DFT results

transition-state theory on r2SCAN+rVV10 gives (cyclopentadienyl)tris(dimethylamido)hafnium adsorbed on a full inhibitor layer of butanoic acid (bound by nPrCOOH + OH* → C4H7O2* + H2O; 3.4 per nm²), less one molecule per cell, on amorphous SiO2 with 4.1 OH/nm² (slab cell with a surface area of 1.45 nm²) (remark: not checked against measurements; one patch of a glass that a learned potential made; the slab has a lower form; with estimated vibrations) an Arrhenius activation energy of molecular desorption at 250 °C of 1.10 eV, a log10 A (s⁻¹), molecular desorption, 250 °C of 19.1, a 150 °C rate constant for desorption as the intact molecule, as log10(k/s⁻¹) of 6.0, a 250 °C rate constant for desorption as the intact molecule, as log10(k/s⁻¹) of 8.5 and a 350 °C rate constant for desorption as the intact molecule, as log10(k/s⁻¹) of 10.2.
transition-state theory on r2SCAN+rVV10 gives trichloro(propyl)silane adsorbed on bare W(110) (1.13 nm² cell) an Arrhenius activation energy of molecular desorption at 250 °C of 0.92 eV, a log10 A (s⁻¹), molecular desorption, 250 °C of 17.6, a 150 °C rate constant for desorption as the intact molecule, as log10(k/s⁻¹) of 6.6, a 250 °C rate constant for desorption as the intact molecule, as log10(k/s⁻¹) of 8.7, a 350 °C rate constant for desorption as the intact molecule, as log10(k/s⁻¹) of 10.1 and a 450 °C rate constant for desorption as the intact molecule, as log10(k/s⁻¹) of 11.1.
transition-state theory on HSE06-D3(BJ)//r2SCAN+rVV10 gives bis(cyclopentadienyl)dihydridomolybdenum adsorbed on (3 NH2 + 1 NH3) per 4 top Al atoms on AlN(0001) (slab cell with a surface area of 1.00 nm²) (remark: not checked against measurements; the polar slab has an unscreened field) an Arrhenius activation energy of molecular desorption at 250 °C of 0.63 eV, a 150 °C rate constant for desorption as the intact molecule, as log10(k/s⁻¹) of 9.4, a 250 °C rate constant for desorption as the intact molecule, as log10(k/s⁻¹) of 10.8, a 350 °C rate constant for desorption as the intact molecule, as log10(k/s⁻¹) of 11.8 and a 450 °C rate constant for desorption as the intact molecule, as log10(k/s⁻¹) of 12.5.
transition-state theory on optB88-vdW//r2SCAN+rVV10 gives NH3 adsorbed on a full inhibitor layer of acetylacetone (enol) (bound by Hacac → C5H7O2* + ½ H2; 2.5 per nm²) on bare Ru(0001) slab (slab cell with a surface area of 1.57 nm²) (remark: r2SCAN+rVV10 missed its lab check on layers' densities and losses) an Arrhenius activation energy of molecular desorption at 250 °C of 0.50 eV, a 150 °C rate constant for desorption as the intact molecule, as log10(k/s⁻¹) of 11.2 and a 250 °C rate constant for desorption as the intact molecule, as log10(k/s⁻¹) of 12.4.
transition-state theory on r2SCAN+rVV10 gives HfCl4 adsorbed on a full inhibitor layer of butyl(dimethylamino)dimethylsilane (bound by SiMe2(nBu)(NMe2) → SiC8H20N* + ½ H2; 1.3 per nm²), less one molecule per cell, on bare Cu(111) slab (slab cell with a surface area of 1.48 nm²) (remark: not checked against measurements; with estimated vibrations) an Arrhenius activation energy of molecular desorption at 250 °C of 1.48 eV, a log10 A (s⁻¹), molecular desorption, 250 °C of 16.8, a 150 °C rate constant for desorption as the intact molecule, as log10(k/s⁻¹) of -0.8, a 250 °C rate constant for desorption as the intact molecule, as log10(k/s⁻¹) of 2.6 and a 350 °C rate constant for desorption as the intact molecule, as log10(k/s⁻¹) of 4.9.
transition-state theory on optB88-vdW//r2SCAN+rVV10 predicts that MoO2Br2 adsorbed on amorphous HfO2 with 6.7 OH/nm² (slab cell with a surface area of 1.19 nm²) (remark: not checked against measurements; one patch of a glass that a learned potential made) has an Arrhenius activation energy of molecular desorption at 250 °C of 1.65 eV, a 150 °C rate constant for desorption as the intact molecule, as log10(k/s⁻¹) of -1.3, a 250 °C rate constant for desorption as the intact molecule, as log10(k/s⁻¹) of 2.4, a 350 °C rate constant for desorption as the intact molecule, as log10(k/s⁻¹) of 5.0 and a 450 °C rate constant for desorption as the intact molecule, as log10(k/s⁻¹) of 6.8.
transition-state theory on rev-vdW-DF2//r2SCAN+rVV10 gives Mo(CO)6 adsorbed on a full inhibitor layer of benzotriazole (bound by benzotriazole + NH2* → C6H4N3* + NH3; 3.4 per nm²), less one molecule per cell, on amorphous Si3N4 surface with 4.3 NH2 nm⁻² and 4.3 NH nm⁻² (slab cell with a surface area of 1.16 nm²) (remark: not checked against measurements; one patch of a glass that a learned potential made; the slab has a lower form; with estimated vibrations) an Arrhenius activation energy of molecular desorption at 250 °C of 0.42 eV, a 150 °C rate constant for desorption as the intact molecule, as log10(k/s⁻¹) of 11.3, a 250 °C rate constant for desorption as the intact molecule, as log10(k/s⁻¹) of 12.3 and a 350 °C rate constant for desorption as the intact molecule, as log10(k/s⁻¹) of 13.0.
transition-state theory on optB88-vdW//r2SCAN+rVV10 predicts that Mo(CO)6 adsorbed on a full inhibitor layer of trimethoxy(propyl)silane (bound by Si(nPr)(OMe)3 → SiC5H13O2* + CH2O* + ½ H2; 2.0 per nm²), less one molecule per cell, on bare Mo(110) slab (slab cell with a surface area of 1.54 nm²) (remark: not checked against measurements; the adsorbed molecule has taken so much charge that it has all but reacted; the inhibitors move aside, over an unknown barrier; with estimated vibrations) has an Arrhenius activation energy of molecular desorption at 250 °C of 4.90 eV, a 150 °C rate constant for desorption as the intact molecule, as log10(k/s⁻¹) of -37.8, a 250 °C rate constant for desorption as the intact molecule, as log10(k/s⁻¹) of -26.7 and a 350 °C rate constant for desorption as the intact molecule, as log10(k/s⁻¹) of -19.1.
transition-state theory on HSE06-D3(BJ)//r2SCAN+rVV10 gives tricarbonyl(1,3-cyclohexadiene)ruthenium adsorbed on amorphous Ta2O5 with 4.7 OH/nm² (slab cell with a surface area of 1.27 nm²) (remark: not checked against measurements; one patch of a glass that a learned potential made; the slab has a lower form) an Arrhenius activation energy of molecular desorption at 250 °C of 1.18 eV, a 150 °C rate constant for desorption as the intact molecule, as log10(k/s⁻¹) of 4.2, a 250 °C rate constant for desorption as the intact molecule, as log10(k/s⁻¹) of 6.9, a 350 °C rate constant for desorption as the intact molecule, as log10(k/s⁻¹) of 8.7 and a 450 °C rate constant for desorption as the intact molecule, as log10(k/s⁻¹) of 10.0.
transition-state theory on rev-vdW-DF2//r2SCAN+rVV10 predicts that (dimethylamino)trimethylsilane adsorbed on amorphous MoO3 with 4.1 OH/nm² (model of the native oxide on Mo) (slab cell with a surface area of 1.46 nm²) (remark: not checked against measurements; a lower, reacted state exists; an electron probably moves on adsorption; one patch of a glass that a learned potential made; the adsorbed molecule is an ion) has an Arrhenius activation energy of molecular desorption at 250 °C of 0.71 eV, a 150 °C rate constant for desorption as the intact molecule, as log10(k/s⁻¹) of 9.1, a 250 °C rate constant for desorption as the intact molecule, as log10(k/s⁻¹) of 10.8, a 350 °C rate constant for desorption as the intact molecule, as log10(k/s⁻¹) of 11.8 and a 450 °C rate constant for desorption as the intact molecule, as log10(k/s⁻¹) of 12.6.
transition-state theory on HSE06-D3(BJ)//r2SCAN+rVV10 gives MoO2Cl2 adsorbed on a full inhibitor layer of (dimethylamino)trimethylsilane (bound by SiMe3(NMe2) + H* → SiC3H9* + C2H7N; 2.7 per nm²) on amorphous Al2O3 with 7.2 OH/nm² (slab cell with a surface area of 1.11 nm²) (remark: not checked against measurements; one patch of a glass that a learned potential made; the slab has a lower form; with estimated vibrations) an Arrhenius activation energy of molecular desorption at 400 °C of 0.70 eV, a 250 °C rate constant for desorption as the intact molecule, as log10(k/s⁻¹) of 9.6, a 400 °C rate constant for desorption as the intact molecule, as log10(k/s⁻¹) of 11.2 and a 550 °C rate constant for desorption as the intact molecule, as log10(k/s⁻¹) of 12.1.
transition-state theory on optB88-vdW//r2SCAN+rVV10 predicts that bis(ethylcyclopentadienyl)ruthenium adsorbed on a full inhibitor layer of HCOOH (bound by HCOOH → CHO2* + ½ H2; 5.6 per nm²) on bare TiN(100) slab (slab cell with a surface area of 1.78 nm²) (remark: not checked against measurements; with estimated vibrations) has an Arrhenius activation energy of molecular desorption at 250 °C of 0.89 eV, a 150 °C rate constant for desorption as the intact molecule, as log10(k/s⁻¹) of 7.6, a 250 °C rate constant for desorption as the intact molecule, as log10(k/s⁻¹) of 9.6 and a 350 °C rate constant for desorption as the intact molecule, as log10(k/s⁻¹) of 11.0.